AlN(0001), with NH2 on three in four of the top Al atoms and NH3 on the rest, after adsorbing 4.0 HCl per nm², 1.00 nm² cell by r2SCAN+rVV10 (remark: from a provisional projection; the polar slab has an unscreened field) -> average Al-N back-bond ICOHP before surface modification (bonds that stay intact, surface Al that receives 1 added Cl) -5.56 eV, mean ICOHP per intact Al–N back bond in the modified surface, surface Al carrying 1 added Cl -5.65 eV